crystal, symmetry, system, method, remark, result
InAlNSb, No. 160, "neutral missing Sb atom (VSb), 28-atom simulation cell, with respect to the elemental phases", r2SCAN meta-GGA, -, defect formation enthalpy ΔHf 0.80 eV
Al₃InPAs₂Sb, No. 25, -, DFT (PBE), -, polycrystalline longitudinal sound velocity 5.139 km s⁻¹; S-wave velocity of the polycrystalline material 2.923 km s⁻¹; θD from the mean sound velocity 327.5 K
GdO, No. 216, "(110) slab, 5.7 Å thick", r2SCAN meta-GGA, not the ground state; doubtful, DOS within ~0.2 eV of EF 0.392 states/eV per atom; spin polarisation near the Fermi level 93.98 %
Ru₂Si, No. 62, "(001) slab, 14.8 Å thick", DFT (PBE), -, theoretical energy gap 0.00 eV
ordered Mg₀.₅Cd₀.₅S, No. 166, "neutral Mg antisite on the Cd site (MgCd), 28-atom simulation cell, with respect to the elemental phases", vdW-DF-cx, -, defect formation enthalpy ΔHf -1.95 eV
ilmenite-type MgSnO₃, -, "(112̄0) slab, 5.3 Å thick", DFT (PBE), -, VBM depth below vacuum 6.83 eV
KLiNb₂O₆, No. 146, -, MACE-MPA-0+D3(BJ) (machine-learned potential), -, ΔEf -2.61 eV atom⁻¹
MoSeTe, No. 6, "Sb dopant on a Mo site (SbMo) (next to 2 Mo, 2 Se and 4 Te), 25% Sb doping", DFT (PBE), -, DOS within ~0.4 eV of EF 0.474 states/eV per atom
YAlO₃, No. 167, "(112̄0) slab, 7.9 Å thick", DFT (PBEsol), -, VBM depth below vacuum 6.50 eV
Al₂NP, No. 160, "Ge dopant on a P site (GeP), -1.5% biaxial strain in the (0001) plane (indexed on the ordered cell), 1 in 7", DFT (PBE), -, theoretical E_LUMO − E_HOMO 0.000 eV
AuBi₂, No. 225, "(111) slab, 4.1 Å thick", r²SCAN+D4, doubtful: it includes the strain energy of another functional's geometry, surface energy 0.49 J m⁻²
Na2AgAl3O6, C2/m, -, DFT (PBEsol), -, reciprocal of the direction-averaged inverse hole effective mass 1.064 m0; isotropic shear modulus μ (Hill approximation) 70.37 GPa; Hill Young's modulus EH 182.0 GPa; Γ-point frequency of the computational cell's topmost phonon branch 622.2 1/cm